DFT results

[BEEF-vdW] Ti4Co3 in R-3, Ti-site Sc (Sc_Ti) (next to 7 Co and 7 Ti), 1 in 16: N(E) within ~0.4 eV of EF = 1.149 states/eV per atom, spin polarisation in the vicinity of the Fermi level = 15.65 %, net magnetic moment of the simulation cell (spin only) = 6.888 Bohr magnetons, maximum local spin moment = 0.802 Bohr magnetons
[MVS] WMo4Si3(101) surface in I4/mcm, 10.9 Å film: N(E) within ~0.2 eV of EF = 0.677 states/eV per atom
[SCAN] Mg2CdY3Au2Ag in Amm2 (remark: doubtful: it includes the strain energy of another functional's geometry): E_form = -0.78 eV/atom
[TASK] KTlSe3(110) surface in Cmc2_1, 18.0 Å film: VBM depth below vacuum = 4.65 eV